Computed values

## orthorhombic La3Pd2Pt (space group Cmmm)
r2SCAN results
shortest La–Pt bond length: 3.06 Å
shortest La–Pd bond length: 3.11 Å

## monoclinic Ba2TeO5 (space group C2)
r2SCAN results
shortest Te–O bond length: 1.85 Å
shortest Ba–O bond length: 2.64 Å

## monoclinic silver diphosphide (space group P21/c)
r2SCAN results
distance between nearest phosphorus atoms: 2.20 Å
shortest Ag–P bond length: 2.50 Å

## tetragonal Ti4SnSb2 (space group I-42d)
r2SCAN results
shortest Ti–Sb bond length: 2.80 Å
shortest Ti–Sn bond length: 2.84 Å